| Crystal | Case | Method | Remark | Thermochemical threshold energy at 0 K [eV] |
|---|---|---|---|---|
| gas-phase ionizing electron–CH3CHF collision yielding F + CH3CH⁺ + 2e with the ion in a rearranged structure | parent molecule: 1-fluoroethyl radical | r2SCAN-D4//ωB97X-D3(BJ) | not checked against measurements | 12.61 |